α-tantalum hemicarbide(10$\bar{1}$0) slab, 10.8 Å film; DFT (PBE); surface energy 3.59 J/m2
In2AlP2As (space group Imm2), (100) surface, 8.3 Å film; rev-vdW-DF2 (remark: doubtful: it includes the strain energy of another functional's geometry); surface energy 0.76 J/m2